First-principles data

formula; space group; case; theory; remark; result
ordered Mg₀.₂Cd₀.₈O; I4/mmm; -; SevenNet-0 (machine-learned potential); -; "C44 50.72 GPa; VRH Poisson's ratio 0.344; longitudinal acoustic velocity (polycrystalline average) 5.276 km s⁻¹; polycrystalline transverse sound velocity 2.573 km s⁻¹; Debye temperature (elastic) 366.0 K"
Ge₂Si; Cm; Sb-for-Ge substitution (Sb_{Ge}) (next to 2 Ge and 2 Si), on 1 of 24 sublattice sites; r2SCAN; -; "calculated largest eigenvalue gap in the neighborhood of the Fermi level 0.337 eV; calculated E_LUMO − E_HOMO 0.000 eV"
Y2Rh3PdGa4; C222; Ti substituting for Y, 1 in 6; PBEsol; -; density of states within about 0.4 eV of the Fermi energy 0.575 states/eV per atom
TiNbMo2Al12; I4/mmm; neutral Mo vacancy, 32-atom cell, from the pure elements; WC; doubtful: it includes the strain energy of another functional's geometry; E_f 1.47 eV
Si₈C₇Ge; Pmm2; neutral C monovacancy (V_{C}) (site 3 of 5), 32 atoms per supercell; HISS; -; density of states within about 0.4 eV of the Fermi energy 0.065 states/eV per atom
MgY3N; Pm-3m; neutral Y interstitial, 40-atom cell; r2SCAN; -; maximum atomic displacement in the host lattice 0.842 Å
SnPtO₄; P2/m; neutral O monovacancy (V_{O}) (next to 2 Pt and 1 Sn), 24-atom supercell, referenced to the pure elements; BLYP; doubtful: it includes the strain energy of another functional's geometry; E_f 2.38 eV
MgPd₄Sb; C2/m; -; PBEsol; -; "a-axis length 4.591 Å; cell parameter along the b axis 9.048 Å; cell parameter along the c axis 4.620 Å"
Mg₃PtPd; -; slab model of the (001) surface, film thickness ca. 9 Å, Miller indices {110} in the underlying tetragonal lattice, Zn substitution at the outermost Mg positions; PBEsol; -; "average nearest-neighbor distance 2.580 Å; thickness between the outermost atoms 6.705 Å; distance from a substituted site to the nearest host atom in the film 2.542 Å"
YAg₅; F4̄3m; -; MS1; -; density of states within about 0.4 eV of the Fermi energy 0.492 states/eV per atom
RbMoPO5Cl; P4/nmm; (100) surface, 9.7 Å film; r2SCAN; -; ionization potential 5.56 eV
Ga₂Al₂P₃Sb; Pm; Te-for-Sb substitution (Te_{Sb}), on 1 of 4 sublattice sites; SevenNet-0+D3(BJ) (machine-learned potential); -; energy of substitution -0.46 eV
PbCdSnS3; P3m1; (11-20) surface, 8.1 Å film; MS0; doubtful: it includes the strain energy of another functional's geometry; surface energy per unit area 0.17 J/m^2
W2CrS4Se2; P3m1; neutral Se-on-W antisite (site 2 of 2), 36-atom cell; r2SCAN; doubtful: the cells may be in different spin or electronic states, so their differences needn't come from the stated change; "total spin magnetic moment of the cell 8 μB; max. atomic spin moment ms 2.369 μB"
uranium diarsenide (UAs₂); P4/nmm; -; PBEsol+SOC; -; magnetization M 0.33 μB/atom
Mg₂Pd₃As₂; C2/m; (100) slab, thickness t = 9.5 Å; HSE06; -; calculated energy gap 0.00 eV